compound & space group & case & theory & remark & result & expt. \\
\hline
Rb2MgMnF6 & Fm-3m & V_F[0], 40-atom cell & MS-PBEl & - & calculated largest Eg near the Fermi energy 1.519 eV; calculated energy gap between occupied and unoccupied states 1.395 eV & - \\
LiTiNO & Pmmn & V_Li[0], 32-atom cell & DFT-HSE06 & - & calculated largest Eg near the Fermi energy 2.163 eV; calculated energy gap between occupied and unoccupied states 0.000 eV & - \\
MgGaAlSe2Te2 & P1 & S substituting for Se (site 2 of 2), 10% S & GW (G₀W₀@PBE) & - & calculated largest Eg near the Fermi energy 2.763 eV; calculated energy gap between occupied and unoccupied states 2.763 eV & - \\
SnGe8Si3 & Cm & Ge_Si[0] (next to 3 Ge and 1 Si), 24-atom cell & DFT-HSE06 & - & calculated largest Eg near the Fermi energy 0.698 eV; calculated energy gap between occupied and unoccupied states 0.698 eV & - \\
In6NP5 & Pmm2 & Sn substituting for In (site 4 of 4), 1 in 12 & DFT-HSE06 & - & calculated largest Eg near the Fermi energy 0.253 eV; calculated energy gap between occupied and unoccupied states 0.000 eV & - \\
ordered Rb2S0.5Se0.5 & P4/mmm & V_S[0], 48-atom cell & DFT-HSE06 & doubtful & calculated largest Eg near the Fermi energy 2.081 eV & - \\
tetradymite-type Bi2Te2Se & - & - & r2SCAN+rVV10 & - & calculated largest Eg near the Fermi energy 0.546 eV; calculated energy gap between occupied and unoccupied states 0.546 eV & band gap 0.3 eV \\
In3Ga3Al2N8 & C222 & - & DFT (LDA) & - & calculated largest Eg near the Fermi energy 1.077 eV; calculated energy gap between occupied and unoccupied states 1.077 eV & - \\
ordered Cd0.2Zn0.8O & I-4m2 & Ga_Zn (site 1 of 2), 1 in 20 & DFT-HSE06 & - & calculated largest Eg near the Fermi energy 1.696 eV; calculated energy gap between occupied and unoccupied states 0.000 eV & - \\
Fr2PtCl6 & Fm-3m & Se_Cl, 1 in 24 & DFT-HSE06 & doubtful & calculated largest Eg near the Fermi energy 1.563 eV & - \\
SnGeSSe & Pm & Bi substituting for Ge (next to 2 S and 1 Se), 25% Bi & r2SCAN+rVV10 & - & calculated largest Eg near the Fermi energy 0.323 eV; calculated energy gap between occupied and unoccupied states 0.000 eV & - \\
magnesium metasilicate post-perovskite & - & As_Si, 1 in 12 & DFT-PBEsol & doubtful & calculated largest Eg near the Fermi energy 2.302 eV & undoped MgSiO3 (enstatite, Pbca): band gap 8.8 eV (300 K, normal-incidence specular reflectance) \\
Rb2LiAlF6 & P-3m1 & In_Al, 1 in 6 & DFT-r2SCAN & - & calculated largest Eg near the Fermi energy 7.080 eV; calculated energy gap between occupied and unoccupied states 7.080 eV & - \\
β-NaFeO2-type magnesium silicon nitride & - & F_N (site 2 of 2), 1 in 16 & DFT-r2SCAN & - & calculated largest Eg near the Fermi energy 3.264 eV; calculated energy gap between occupied and unoccupied states 3.264 eV & undoped MgSiN2 (Pna21): band gap 5.6 eV (X-ray emission and absorption) \\
La2NiZnO6 & C2/m & - & DFT-HSE06 & - & calculated largest Eg near the Fermi energy 2.068 eV; calculated energy gap between occupied and unoccupied states 2.068 eV & - \\
BaSrAg2Te2F2 & P4mm & Pb_Sr, 1 in 4 & DFT-HSE06 & - & calculated largest Eg near the Fermi energy 2.075 eV; calculated energy gap between occupied and unoccupied states 2.075 eV & - \\